First-principles data

At the HSE06 on r2SCAN geometries level, an In atom (bonded to 5 O at 2.07 to 2.26 Å) in a-In–Ga–Zn–O with cation ratio In:Ga:Zn = 2:1:2 (defect-free, quenched sample 7) (remark: such values missed their lab check, which had only other elements; a learned potential made the glass) shows a QCC C_Q for In-115 of 402 MHz.